Q: What does DFT (r2SCAN) give for rynersonite (calcium metatantalate) (at 600 kelvin)?
A: The κ_ph is 3.2 W/m-K, the lattice thermal conductivity κ_l in the absence of isotopic disorder is 3.2 W/m-K, the lattice thermal conductivity including grain-boundary scattering (100 nm grains) is 2.8 W/m-K, the phononic thermal diffusivity is 1.0 mm²/s, the isochoric volumetric heat capacity is 3.08 MJ/(m³ K) and the heat-capacity-weighted anharmonic linewidth (% of frequency) is 4.7.

Task: estimate the DFT (r2SCAN) result for orthorhombic CoRu (space group Pmma, No. 51) (at 600 kelvin) (remark: metallic, and in good metals electrons carry most of the heat; the lattice part leaves out scattering by electrons, so may be too high).
Answer: κ_ph 9.2 W/m-K, lattice thermal conductivity κ_l in the absence of isotopic disorder 9.6 W/m-K, lattice thermal conductivity including grain-boundary scattering (100 nm grains) 7.9 W/m-K, phononic thermal diffusivity 2.8 mm²/s, isochoric volumetric heat capacity 3.35 MJ/(m³ K) and heat-capacity-weighted anharmonic linewidth (% of frequency) 1.2

Task: estimate the DFT (r2SCAN) result for half-Heusler ScPdBi (at 300 kelvin).
Answer: κ_ph 9.2 W/m-K, lattice thermal conductivity κ_l in the absence of isotopic disorder 9.2 W/m-K, lattice thermal conductivity including grain-boundary scattering (100 nm grains) 4.6 W/m-K, phononic thermal diffusivity 5.2 mm²/s, isochoric volumetric heat capacity 1.76 MJ/(m³ K) and heat-capacity-weighted anharmonic linewidth (% of frequency) 0.66

Task: estimate the r2SCAN+U result for monoclinic Y2NiPdO6 (space group P21/c, No. 14) (at 300 kelvin).
Answer: lattice thermal conductivity along the a axis 5.2 W/m-K, κ_L along b 6.2 W/m-K and lattice thermal conductivity along the c axis 4.9 W/m-K

Q: What does DFT (r2SCAN) give for hexagonal titanium(II) sulfide (space group P-6m2, No. 187) (at 300 kelvin) (remark: metallic, and in good metals electrons carry most of the heat; the lattice part leaves out scattering by electrons, so may be too high)?
A: The lattice thermal conductivity along the a axis is 54 W/m-K, the κ_L along b is 54 W/m-K and the lattice thermal conductivity along the c axis is 89 W/m-K.
Measurements on TiS (α) find a thermal conductivity of 4.81 W/(m K).

Task: estimate the DFT (r2SCAN) result for cubic Co20Al3B6 (space group Fm-3m, No. 225) (at 600 kelvin) (remark: metallic, and in good metals electrons carry most of the heat; by PBEsol, their part is 11 W/(m K) at 300 K; the lattice part leaves out scattering by electrons, so may be too high).
Answer: κ_ph 4.4 W/m-K, lattice thermal conductivity κ_l in the absence of isotopic disorder 4.4 W/m-K, lattice thermal conductivity including grain-boundary scattering (100 nm grains) 3.5 W/m-K, phononic thermal diffusivity 1.1 mm²/s, isochoric volumetric heat capacity 4.07 MJ/(m³ K) and heat-capacity-weighted anharmonic linewidth (% of frequency) 2.2

Task: estimate the DFT (r2SCAN) result for LiNdP4N8 (space group Pnma) (at 300 K).
Answer: κ_ph 9.3 W/m-K, lattice thermal conductivity κ_l in the absence of isotopic disorder 9.6 W/m-K, lattice thermal conductivity including grain-boundary scattering (100 nm grains) 4.9 W/m-K, phononic thermal diffusivity 4.4 mm²/s, isochoric volumetric heat capacity 2.10 MJ/(m³ K) and heat-capacity-weighted anharmonic linewidth (% of frequency) 0.78

Task: estimate the DFT (r2SCAN) result for Er2Be2GeO7 (space group P-421m) (at 300 K).
Answer: lattice thermal conductivity along the a axis 4.0 W/m-K, κ_L along b 4.0 W/m-K and lattice thermal conductivity along the c axis 5.5 W/m-K

Q: What does DFT (r2SCAN) give for cubic rubidium magnesium fluoride (at 600 kelvin)?
A: The κ_ph is 2.9 W/m-K, the lattice thermal conductivity κ_l in the absence of isotopic disorder is 3.0 W/m-K, the lattice thermal conductivity including grain-boundary scattering (100 nm grains) is 2.6 W/m-K, the phononic thermal diffusivity is 0.98 mm²/s, the isochoric volumetric heat capacity is 2.99 MJ/(m³ K) and the heat-capacity-weighted anharmonic linewidth (% of frequency) is 5.6.

Task: estimate the DFT (r2SCAN) result for orthorhombic TlCoUS3 (space group Cmcm, No. 63) (at 300 kelvin).
Answer: κ_ph 0.98 W/m-K, lattice thermal conductivity κ_l in the absence of isotopic disorder 0.99 W/m-K, lattice thermal conductivity including grain-boundary scattering (100 nm grains) 0.90 W/m-K, phononic thermal diffusivity 0.61 mm²/s, isochoric volumetric heat capacity 1.62 MJ/(m³ K) and heat-capacity-weighted anharmonic linewidth (% of frequency) 6.8

Task: estimate the DFT (r2SCAN) result for AgBi2RuO8 (space group Cmmm) (at 600 K) (remark: metallic, and in good metals electrons carry most of the heat; the lattice part leaves out scattering by electrons, so may be too high).
Answer: lattice thermal conductivity along the a axis 4.3 W/m-K, κ_L along b 3.1 W/m-K and lattice thermal conductivity along the c axis 3.5 W/m-K

Task: estimate the DFT (r2SCAN) result for orthorhombic Sr2ScAlO5 (space group Cmc21, No. 36) (at 600 kelvin).
Answer: κ_ph 2.7 W/m-K, lattice thermal conductivity κ_l in the absence of isotopic disorder 2.7 W/m-K, lattice thermal conductivity including grain-boundary scattering (100 nm grains) 2.3 W/m-K, phononic thermal diffusivity 0.94 mm²/s, isochoric volumetric heat capacity 2.86 MJ/(m³ K) and heat-capacity-weighted anharmonic linewidth (% of frequency) 4.6

Task: estimate the r2SCAN+U result for tetragonal CuMnTeO6 (space group P42nm, No. 102) (at 300 kelvin).
Answer: κ_ph 10 W/m-K, lattice thermal conductivity κ_l in the absence of isotopic disorder 10 W/m-K, lattice thermal conductivity including grain-boundary scattering (100 nm grains) 7.2 W/m-K, phononic thermal diffusivity 3.4 mm²/s, isochoric volumetric heat capacity 2.98 MJ/(m³ K) and heat-capacity-weighted anharmonic linewidth (% of frequency) 1.3

Q: What does r2SCAN+rVV10 give for CuAlP2S6 (space group R3) (at 300 K)?
A: The κ_ph is 4.9 W/m-K, the lattice thermal conductivity κ_l in the absence of isotopic disorder is 4.9 W/m-K, the lattice thermal conductivity including grain-boundary scattering (100 nm grains) is 2.8 W/m-K, the phononic thermal diffusivity is 2.8 mm²/s, the isochoric volumetric heat capacity is 1.76 MJ/(m³ K) and the heat-capacity-weighted anharmonic linewidth (% of frequency) is 1.9.

Q: What does DFT (r2SCAN) give for tetragonal Na2CaV4O12 (space group P4/nbm, No. 125) (at 300 kelvin)?
A: The κ_ph is 2.1 W/m-K, the lattice thermal conductivity κ_l in the absence of isotopic disorder is 2.1 W/m-K, the lattice thermal conductivity including grain-boundary scattering (100 nm grains) is 1.9 W/m-K, the phononic thermal diffusivity is 0.96 mm²/s, the isochoric volumetric heat capacity is 2.21 MJ/(m³ K) and the heat-capacity-weighted anharmonic linewidth (% of frequency) is 3.8.

Q: What does r2SCAN+rVV10 give for hexagonal CrW3S8 (space group P-6m2, No. 187) (at 300 kelvin) (remark: metallic, and in good metals electrons carry most of the heat; the lattice part leaves out scattering by electrons, so may be too high)?
A: The lattice thermal conductivity along the a axis is 160 W/m-K, the κ_L along b is 160 W/m-K and the lattice thermal conductivity along the c axis is 1.1 W/m-K.

Q: What does DFT (r2SCAN) give for orthorhombic CdBeO2 (space group Pna21, No. 33) (at 600 kelvin)?
A: The κ_ph is 3.8 W/m-K, the lattice thermal conductivity κ_l in the absence of isotopic disorder is 3.9 W/m-K, the lattice thermal conductivity including grain-boundary scattering (100 nm grains) is 3.0 W/m-K, the phononic thermal diffusivity is 1.1 mm²/s, the isochoric volumetric heat capacity is 3.55 MJ/(m³ K) and the heat-capacity-weighted anharmonic linewidth (% of frequency) is 3.7.

Task: estimate the DFT (r2SCAN) result for TaMnRuSn (space group F-43m) (at 300 K).
Answer: κ_ph 19 W/m-K, lattice thermal conductivity κ_l in the absence of isotopic disorder 20 W/m-K, lattice thermal conductivity including grain-boundary scattering (100 nm grains) 12 W/m-K, phononic thermal diffusivity 7.4 mm²/s, isochoric volumetric heat capacity 2.55 MJ/(m³ K) and heat-capacity-weighted anharmonic linewidth (% of frequency) 0.42

Task: estimate the DFT (r2SCAN) result for half-Heusler HfCoBi (at 600 kelvin).
Answer: κ_ph 10 W/m-K, lattice thermal conductivity κ_l in the absence of isotopic disorder 10 W/m-K, lattice thermal conductivity including grain-boundary scattering (100 nm grains) 7.3 W/m-K, phononic thermal diffusivity 4.7 mm²/s, isochoric volumetric heat capacity 2.11 MJ/(m³ K) and heat-capacity-weighted anharmonic linewidth (% of frequency) 1.3

Task: estimate the DFT (r2SCAN) result for orthorhombic MgSn2O5 (space group Cmcm, No. 63) (at 300 kelvin).
Answer: κ_ph 11 W/m-K, lattice thermal conductivity κ_l in the absence of isotopic disorder 11 W/m-K, lattice thermal conductivity including grain-boundary scattering (100 nm grains) 5.6 W/m-K, phononic thermal diffusivity 4.7 mm²/s, isochoric volumetric heat capacity 2.39 MJ/(m³ K) and heat-capacity-weighted anharmonic linewidth (% of frequency) 2.3

Task: estimate the DFT (r2SCAN) result for monoclinic Ca2TeO5 (space group C2/c, No. 15) (at 300 kelvin).
Answer: lattice thermal conductivity along the a axis 4.4 W/m-K, κ_L along b 4.3 W/m-K and lattice thermal conductivity along the c axis 6.0 W/m-K

Q: What does r2SCAN+rVV10 give for orthorhombic BaY2S4 (space group Cmcm, No. 63) (at 300 kelvin)?
A: The κ_ph is 3.4 W/m-K, the lattice thermal conductivity κ_l in the absence of isotopic disorder is 3.4 W/m-K, the lattice thermal conductivity including grain-boundary scattering (100 nm grains) is 2.2 W/m-K, the phononic thermal diffusivity is 2.2 mm²/s, the isochoric volumetric heat capacity is 1.50 MJ/(m³ K) and the heat-capacity-weighted anharmonic linewidth (% of frequency) is 1.5.

Task: estimate the DFT (r2SCAN) result for WC-type zirconium monotelluride (at 300 kelvin) (remark: metallic, and in good metals electrons carry most of the heat; the lattice part leaves out scattering by electrons, so may be too high).
Answer: lattice thermal conductivity along the a axis 19 W/m-K, κ_L along b 19 W/m-K and lattice thermal conductivity along the c axis 37 W/m-K

Task: estimate the r2SCAN+rVV10 result for GaAlSb2 (space group R3m) (at 300 K).
Answer: lattice thermal conductivity along the a axis 41 W/m-K, κ_L along b 41 W/m-K and lattice thermal conductivity along the c axis 38 W/m-K

Task: estimate the r2SCAN+rVV10 result for orthorhombic Ba3SiS5 (space group Pnma, No. 62) (at 600 kelvin).
Answer: κ_ph 0.66 W/m-K, lattice thermal conductivity κ_l in the absence of isotopic disorder 0.66 W/m-K, lattice thermal conductivity including grain-boundary scattering (100 nm grains) 0.58 W/m-K, phononic thermal diffusivity 0.44 mm²/s, isochoric volumetric heat capacity 1.50 MJ/(m³ K) and heat-capacity-weighted anharmonic linewidth (% of frequency) 6.6

Task: estimate the DFT (r2SCAN) result for double perovskite Sr2SmSbO6 (at 300 kelvin).
Answer: lattice thermal conductivity along the a axis 2.9 W/m-K, κ_L along b 2.9 W/m-K and lattice thermal conductivity along the c axis 2.8 W/m-K

Q: What does DFT (r2SCAN) give for Lu2GeO5 (space group C2/c) (at 600 K)?
A: The lattice thermal conductivity along the a axis is 1.7 W/m-K, the κ_L along b is 1.6 W/m-K and the lattice thermal conductivity along the c axis is 1.5 W/m-K.

Q: What does DFT (r2SCAN) give for Li3GaSiO5 (space group Pna21) (at 300 K)?
A: The κ_ph is 11 W/m-K, the lattice thermal conductivity κ_l in the absence of isotopic disorder is 12 W/m-K, the lattice thermal conductivity including grain-boundary scattering (100 nm grains) is 6.4 W/m-K, the phononic thermal diffusivity is 4.1 mm²/s, the isochoric volumetric heat capacity is 2.78 MJ/(m³ K) and the heat-capacity-weighted anharmonic linewidth (% of frequency) is 1.1.

Q: What does r2SCAN+rVV10 give for AgSbS (space group Pnma) (at 300 K)?
A: The lattice thermal conductivity along the a axis is 0.38 W/m-K, the κ_L along b is 0.90 W/m-K and the lattice thermal conductivity along the c axis is 0.39 W/m-K.

Task: estimate the DFT (r2SCAN) result for triclinic La4Bi2O9 (space group P1, No. 1) (at 300 kelvin).
Answer: lattice thermal conductivity along the a axis 1.3 W/m-K, κ_L along b 1.5 W/m-K and lattice thermal conductivity along the c axis 1.2 W/m-K

Q: What does DFT (r2SCAN) give for monoclinic lanthanum tantalate (at 300 kelvin)?
A: The lattice thermal conductivity along the a axis is 1.8 W/m-K, the κ_L along b is 2.5 W/m-K and the lattice thermal conductivity along the c axis is 4.1 W/m-K.

Q: What does DFT (r2SCAN) give for cubic zinc rhodium oxide (space group Fd-3m, No. 227) (at 600 kelvin)?
A: The κ_ph is 22 W/m-K, the lattice thermal conductivity κ_l in the absence of isotopic disorder is 22 W/m-K, the lattice thermal conductivity including grain-boundary scattering (100 nm grains) is 12 W/m-K, the phononic thermal diffusivity is 6.3 mm²/s, the isochoric volumetric heat capacity is 3.46 MJ/(m³ K) and the heat-capacity-weighted anharmonic linewidth (% of frequency) is 0.89.